With HSE06, we obtain for In5GaAs2Sb4 in P1 a theoretical largest gap near E_F of 0.201 eV and a theoretical energy gap between occupied and unoccupied states of 0.201 eV. Calculations on a La dopant on a Ba site (LaBa) in barium yttrium oxide BaY2O4 in Cmcm (substituted fraction x = 1/4) with vdW-DF3-opt1 yield a theoretical largest gap near E_F of 2.691 eV and a theoretical energy gap between occupied and unoccupied states of 0.000 eV. With HSE06, we obtain for ordered In0.75Al0.25Sb in Amm2 a theoretical largest gap near E_F of 0.691 eV and a theoretical energy gap between occupied and unoccupied states of 0.691 eV. Calculations on a neutral vacant Cr site (VCr) in silver chromium aluminum sulfide AgCr4AlS8 in F-43m (28 atoms per supercell) with HSE06 (remark: not the ground state; doubtful) yield a theoretical largest gap near E_F of 0.595 eV. Calculations on a C dopant on an As site (CAs) in barium magnesium arsenide Ba2MgAs2 in Ibam (substituted fraction x = 1/12) with GGA-PBEsol (remark: doubtful: it relaxed to a cell whose proportions differ from the given one's by over 8%) yield a theoretical largest gap near E_F of 0.247 eV and a theoretical energy gap between occupied and unoccupied states of 0.065 eV. With GGA-PBEsol, we obtain for Ga substituting for C (site 1 of 2) in K3ReC4N4O2 in P-1 (1 in 8) (remark: doubtful: the cell isn't fully relaxed) a theoretical largest gap near E_F of 1.331 eV and a theoretical energy gap between occupied and unoccupied states of 0.658 eV. In the lab, undoped BaTiO3 (perovskite, P4mm) shows a band gap of 3.3 eV (approximate). Calculations on a neutral vacant Ti site (VTi) in tetragonal BaTiO3 (40 atoms per supercell) with vdW-DF yield a theoretical largest gap near E_F of 2.203 eV and a theoretical energy gap between occupied and unoccupied states of 0.000 eV. Calculations on the cesium lithium antimonide CsLi2Sb in Pmmn with HSE06 yield a theoretical largest gap near E_F of 1.402 eV and a theoretical energy gap between occupied and unoccupied states of 1.402 eV. With DD-PBE0, we obtain for Mg2ZnSSe2 in Cmc21 a theoretical largest gap near E_F of 3.996 eV and a theoretical energy gap between occupied and unoccupied states of 3.996 eV. When undoped BaMoO4 (scheelite, I41/a) is measured, the optical gap is 4.47 eV (powder, ball-milled 30 min at 850 rpm, crystallite size 27 nm, UV-Vis absorption). Calculations on Ga substituting for Mo in scheelite-type BaMoO4 in I41/a (1 in 8) with HSE06 yield a theoretical largest gap near E_F of 2.815 eV, a theoretical energy gap between occupied and unoccupied states of 0.823 eV, a cell spin magnetic moment of 3 Bohr magnetons and a maximum local spin moment of 0.652 Bohr magnetons. Calculations on Re substituting for Ge in pyrite-type GeN2 in Pa-3 (1 in 8) with vdW-DF-cx (remark: doubtful: the moment doesn't fit the electron count, so bands are partly filled on this k-mesh) yield a theoretical largest gap near E_F of 0.835 eV and a theoretical energy gap between occupied and unoccupied states of 0.000 eV. Calculations on a neutral Al-on-Sc antisite in Sc2Ga2AlN5 in C2/m (30-atom cell) with HSE06 yield a theoretical largest gap near E_F of 3.100 eV and a theoretical energy gap between occupied and unoccupied states of 3.100 eV. With HSE12, we obtain for a La dopant on a Lu site (LaLu) in M-type LuTaO4 in C2/c (substituted fraction x = 1/4) a theoretical largest gap near E_F of 6.167 eV and a theoretical energy gap between occupied and unoccupied states of 6.167 eV. With HSE06+D3(BJ), we obtain for a neutral Se vacancy (next to 2 Al and 1 As) in AlAsSe3 in C2/m (30-atom cell) a theoretical largest gap near E_F of 1.255 eV and a theoretical energy gap between occupied and unoccupied states of 0.480 eV. With HSE06, we obtain for a neutral vacant S site (VS) in ordered YTlS0.5Se1.5 in P3m1 (32 atoms per supercell) a theoretical largest gap near E_F of 0.872 eV and a theoretical energy gap between occupied and unoccupied states of 0.565 eV. With HSE06, we obtain for a neutral vacant Ba site (VBa) in sodium barium iridium hydride NaBaIrH6 in F-43m (72 atoms per supercell) (remark: doubtful: the run may have ended in a false, metastable or unconverged electronic or spin state) a theoretical largest gap near E_F of 2.421 eV, a theoretical energy gap between occupied and unoccupied states of 1.572 eV and a maximum local spin moment of 0.162 Bohr magnetons. Calculations on Ga3AlSeTe5 in Cm with HSE06 yield a theoretical largest gap near E_F of 1.241 eV and a theoretical energy gap between occupied and unoccupied states of 1.241 eV. With r²SCAN+D3(BJ)-ATM, we obtain for an O dopant on a N site (ON) in Al2NP in Pmc2_1 (substituted fraction x = 1/16) a theoretical largest gap near E_F of 0.940 eV and a theoretical energy gap between occupied and unoccupied states of 0.000 eV. Calculations on a C dopant on a N site (CN) (site 1 of 4) in scandium gallium nitride Sc6GaN7 in I4/mmm (doped with 2.86% carbon) with r²SCAN (remark: doubtful: the cells may differ in a second way, such as a distortion that only some of them made, so their differences needn't come from the stated change) yield a theoretical largest gap near E_F of 0.220 eV. With HSE06, we obtain for a Cd dopant on an Al site (CdAl) (4-fold site) in magnesium indium aluminum oxide MgInAlO4 in Cm (substituted fraction x = 1/4) a theoretical largest gap near E_F of 3.389 eV, a theoretical energy gap between occupied and unoccupied states of 0.177 eV, a cell spin magnetic moment of 1 Bohr magnetons and a maximum local spin moment of 0.218 Bohr magnetons. With vdW-DF2, we obtain for a neutral vacant H site (VH) in gamma-H4NI (48 atoms per supercell) a theoretical largest gap near E_F of 2.991 eV and a theoretical energy gap between occupied and unoccupied states of 0.106 eV. Calculations on a neutral vacant Pd site (VPd) in cesium palladium hydride Cs2PdH2 in Pnnm (30 atoms per supercell) with HISS yield a theoretical largest gap near E_F of 2.856 eV and a theoretical energy gap between occupied and unoccupied states of 2.856 eV. Calculations on the cadmium zinc sulfide CdZn6S7 in C2 with HISS yield a theoretical largest gap near E_F of 3.661 eV and a theoretical energy gap between occupied and unoccupied states of 3.661 eV. With r²SCAN, we obtain for a Cu dopant on a Mg site (CuMg) in ordered Mg0.25Zn0.75S0.25Se0.75 in Cm (substituted fraction x = 1/4) (remark: doubtful: the moment doesn't fit the electron count, so bands are partly filled on this k-mesh) a theoretical largest gap near E_F of 1.926 eV and a theoretical energy gap between occupied and unoccupied states of 0.000 eV.